First-principles data

r²SCAN predicts that K2LiPb6 (space group P-3m1, no. 164) has a total magnetic moment per atom of 0.00 Bohr magnetons per atom.
r2SCAN+rVV10, harmonic predicts that Rb3Ag3Sn14Sb6 (space group Pm-3, no. 200) (element: Rb) has a one-dimensional root-mean-square displacement of rubidium at 298 K from dispersion-corrected r2SCAN of 0.249 Å.
r²SCAN gives Na2HgO2 (space group I4/mmm, no. 139) (remark: without LO-TO splitting) an ω_max(Γ) of 632 1/cm.
r²SCAN gives CsC8 (space group P6/mmm) an atomic volume of 14.3 Å³/atom.
r²SCAN gives Sr(N3)2 (space group Ccce, no. 68) (remark: without LO-TO splitting) an ω_max(Γ) of 2197 1/cm.
r²SCAN predicts that CsTlO2 (space group C2/m, no. 12) has an atomic volume of 25.1 Å³/atom.
r2SCAN+rVV10 gives CsCuI4 (space group Cm, no. 8) a total magnetic moment per atom of 0.00 Bohr magnetons per atom.
r²SCAN gives CsVN2 (space group Fd-3m, no. 227) a largest principal effective mass of holes of 0.32 m_0, a vertical energy spacing from the valence band edge to the next band below of 1.62 eV, a minimum CB to CB+1 separation ΔE_min around the CBM of 0.00 eV, a smallest separation ΔE_min to the next band for near-edge hole states of 0.00 eV, an absolute CBM offset between spin channels of 0.00 eV and an energy separation between the VBM and the opposite-spin valence band edge of 0.00 eV.